formula  symmetry  case  functional  result
AlO₆Sc₂Y  P6̄m2, no. 187  at 16 GPa  LDA  unit-cell parameter a 3.361 Å; c-axis lattice parameter 11.23 Å; ρ_calc 4.561 g/cm3; average nearest-neighbour interatomic distance 1.953 Å; average Y-site bond length (5 nearest neighbors) 2.030 Å
ordered Cd₀.₅Zn₀.₅O  P3m1, no. 156  +1.5% biaxial strain in the (0001) plane  PBEsol  unit-cell parameter a 3.433 Å; c-axis lattice parameter 16.63 Å; ρ_calc 6.158 g/cm3; average nearest-neighbour interatomic distance 2.039 Å; minimum first-shell coordination distance d_min of Zn 1.946 Å; longest Zn–X distance (X = first-shell neighbor) 2.051 Å